zircon-type hafnium orthosilicate, erbium on the silicon site (ErSi)
functional: DD-RSH-CAM
remark: this charge state isn't settled
closest erbium–oxygen distance, charge state 0: 2.02 angstrom
Er off-site displacement, q = 0: 0.51 angstrom
closest erbium–oxygen distance, charge state -1: 1.99 angstrom
Er off-site displacement, q = -1: 0.00 angstrom